Computed values

trigonal TiMoC (P3m1) was studied in PBEsol, where its unit cell dimension a equals 2.987 Å, its unit-cell edge length c equals 4.775 Å, its mass per unit volume equals 7.011 g/cm^3, its ⟨d_NN⟩ equals 2.102 Å and its minimum nearest-neighbour distance equals 2.098 Å.